DFT results

Formula	Symmetry	Case	Functional	Remark	Result
Hf2STe3	C2/m, No. 12	neutral Hf on the Te site (site 2 of 3), 36-atom supercell, referenced to the pure elements	rVV10	-	formation energy 3.74 eV
Pb3SSe2	P21/m	(010) surface, 6.4 Å film	WC	doubtful: it includes the strain energy of another functional's geometry	surface formation energy 0.54 J/m2
Cd2Zn2SeTe3	Pm, No. 6	neutral O in an interstitial position, 32-atom supercell, referenced to the pure elements	hybrid DFT (HSE06)	doubtful: it includes the strain energy of another functional's geometry	formation energy -0.09 eV
D024 ZrPt3(0001) surface	-	6.9 Å thick layer	DFT (r2SCAN)	-	work function Φ 5.02 eV